First-principles data

compound & case & theory & remark & interlayer sliding barrier per unit area [meV/Å^2] & 2D elastic coefficient C11 for an individual layer [N/m] & 2D elastic coefficient C12 for an individual layer [N/m] \\
\hline
bilayer of GaSe-type GaInTe2 (Te-In-Ga-Te from the bottom) on GaSe-type GaInTe2 (Te-Ga-In-Te from the bottom) sliding from AbbA BccB to AbbA CaaC stacking & atomic planes listed from the bottom, A/B/C for anions and a/b/c for cations & r2SCAN+rVV10 & not checked against measurements & 1.229 & 56.8 & 14.6 \\